Pd3Te (I-4) / r2SCAN meta-GGA / frequency of the highest optical mode at q = 0 neglecting LO–TO splitting: 185 1/cm / min. optical phonon freq.: 32 1/cm / r.m.s. frequency √⟨ω²⟩ of the vibrational modes: 117.2 1/cm
LaRhPdGe2 (No. 129) / r2SCAN meta-GGA / average volume per atom: 19 Å³ per atom
SrCu2S2 (I41/amd) / r2SCAN meta-GGA / formation energy per atom: -1.1 eV/atom
CdZn2Te3 (Cc) / HSEsol / formation energy per atom: -0.6 eV/atom
Ca2IrO4 (P-62m) / r2SCAN meta-GGA (remark: the magnetic order is undecided) / total magnetic moment per atom: 0.0 μ_B/atom
AgMgGaTe3 (C2221), temperature: 300, grain: 20 / r2SCAN meta-GGA / κ_L,c(300 K) from DFT (r2SCAN) + phonon BTE: 2.18 W m⁻¹ K⁻¹
ThAuSi (P-6m2) / Eliashberg theory (on r²SCAN's linear response, with PBEsol's spin-orbit correction) / Sommerfeld coefficient γ (r2SCAN, SOC-corrected where applicable): 8.52 mJ/(mol K²) / r2SCAN superconducting critical temperature from the anisotropic Eliashberg equations with any spin–orbit coupling (SOC) correction applied: 4.3 K / electron-phonon coupling constant λ: 0.91 / isotropic Eliashberg T_c (r2SCAN, SOC-corrected where applicable): 4.1 K / relative spread of the superconducting gap over the Fermi surface (r2SCAN, with any SOC correction): 50 % / clean-limit λ_L (r2SCAN, SOC-corrected where applicable): 78 nm
Cu2MgSiSe2S2 (No. 31) / r2SCAN meta-GGA / static relative permittivity: 9
Sn2SeBr2 (R-3m) / HSE06, on the structure from r²SCAN+rVV10, of the electrons alone, at long wavelengths / birefringence at the HSE06 level: 0.690 / n (HSE06): 2.864
strontium indate (No. 62), temperature: 300 / Boltzmann equation in the hybrid HSE06 / orientationally averaged κ_ph at T = 300 K from the BTE with HSE06 force constants: 6.41 W m⁻¹ K⁻¹ / κ_L along the lowest-κ direction at 300 K (HSE06, BTE): 4.58 W m⁻¹ K⁻¹ / anisotropy factor κ_lat(max)/κ_lat(min) at T = 300 K from the BTE with the HSE06 hybrid functional: 2.10 / average phonon linewidth-to-frequency ratio at 300 K from the Boltzmann transport equation with HSE06: 2.22 % / wave-like tunneling fraction of κ_L at 300 K from the Boltzmann transport equation with HSE06: 6.86 %
MgPd2Si (No. 62) / r²SCAN+rVV10, from the Fermi surface / mean plasma energy ħω_p: 4.16 eV
Zn2OS (No. 122) / HSE06 hybrid DFT / theoretical E_gap: 2.5 eV [experimental value: ZnO0.5S0.5 (alloy): band gap = 2.6 eV (films by pulsed laser deposition and ALD)]
Hf2MoIr (No. 225) / r²SCAN, from the Fermi surface / mean plasma energy ħω_p: 5.36 eV
Nb2Pd3Se8 (No. 55) / r²SCAN+rVV10 / bulk modulus K: 35 GPa
Sr2Sn (Pnma), temperature: 900, bands: hse06 / Boltzmann transport with scattering in proportion to the density of states (r²SCAN's bands fitted to HSE06's, with spin-orbit coupling) / thermopower of the undoped material at 900 K with DOS-proportional scattering: -261 uV/K
Sc3O2N(105) surface (No. 71) / r2SCAN meta-GGA / surface formation energy: 1.4 J/m^2